Simulation summary

monoclinic Ba3Sr2N2S2 [Cm] / AM05 (remark: doubtful: it includes the strain energy of another functional's geometry) / energy of mixing from Sr5N2S2 and Ba5N2S2 in the C2/m structure: 10.9 meV/atom